Calculated properties

| crystal | functional | remark | activation energy for diffusion along [13̄0] (including any defect formation energy) [eV] |
|---|---|---|---|
| Cd grain-boundary diffusion in fcc Cu along the Σ5 (310)[001] symmetric tilt boundary | GGA-PBEsol | the same calculation in r2SCAN missed its lab check | 1.73 |